Calculated properties

amorphous InGaZnO4 with a low mass density of 5.53 g cm⁻³, Ga atom (bonded to 4 O; 3.60 Å from the defect) at an O vacancy (charge +2; the missing O was bonded to 2 In and 2 Zn; nearest metals In at 2.0 Å, Zn at 2.5 Å, In at 2.6 Å, Zn at 3.1 Å and Zn at 3.3 Å); HSE06 on r²SCAN geometries (remark: such values missed their lab check; a learned potential made the glass; includes a lasting rearrangement of the glass); C_Q (e²qQ/h) of ⁷¹Ga 18.6 MHz
non-crystalline Ga2O3, Ga atom (bonded to 4 O; 3.37 Å from the defect) at interstitial H (charge -1; as H on metal; nearest metals Ga at 1.5 Å, Ga at 2.9 Å, Ga at 2.9 Å, Ga at 3.0 Å and Ga at 3.0 Å); HSE06 on r²SCAN geometries (remark: such values missed their lab check; a learned potential made the glass; usually not the lowest form at this charge; includes a lasting rearrangement of the glass); C_Q (e²qQ/h) of ⁷¹Ga -22.4 MHz
amorphous oxide with a metal composition of In:Ga:Zn = 2:1:1, Ga atom (bonded to 5 O; 3.90 Å from the defect) at an O vacancy holding one H (charge +1; as H on metal; the missing O was bonded to 1 In, 1 Ga and 2 Zn; nearest metals In at 1.9 Å, Zn at 2.0 Å, Zn at 2.1 Å, Ga at 2.2 Å and Ga at 3.6 Å); LAK on r²SCAN geometries (remark: such values missed their lab check; a learned potential made the glass); C_Q (e²qQ/h) of ⁷¹Ga 16.1 MHz
amorphous oxide with a metal composition of In:Ga:Zn = 1:4:1, Ga atom (neighbours O at 1.83, 1.88 and 1.95 Å; H at 1.57 and 1.98 Å; nearest metal Zn at 3.02 Å; 1.57 Å from the defect) at an O vacancy holding two H (charge 0; as two H on metals; the missing O was bonded to 3 Ga; nearest metals Ga at 1.8 Å, Ga at 2.0 Å, Ga at 2.4 Å, Ga at 2.8 Å and Zn at 3.2 Å); HSE06 on r²SCAN geometries (remark: such values missed their lab check; a learned potential made the glass); C_Q (e²qQ/h) of ⁷¹Ga -20.1 MHz; EFG tensor asymmetry 0.80
amorphous oxide with a metal composition of In:Ga:Zn = 2:2:1, Ga atom (bonded to 4 O at 1.84 to 1.86 Å), undefected host, quenched structure no. 5; LAK on r²SCAN geometries (remark: such values missed their lab check; a learned potential made the glass); C_Q (e²qQ/h) of ⁷¹Ga -6.9 MHz
amorphous oxide with a metal composition of In:Ga:Zn = 1:3:2, Ga atom (bonded to 4 O at 1.80 to 1.85 Å), undefected host, quenched structure no. 2; LAK on r²SCAN geometries (remark: such values missed their lab check; a learned potential made the glass); C_Q (e²qQ/h) of ⁷¹Ga -13.3 MHz